Simulation summary

formula, symmetry, theory, largest spin moment within a sphere [μB]
tetragonal VH2, "I4/mmm, #139", r²SCAN, 1.31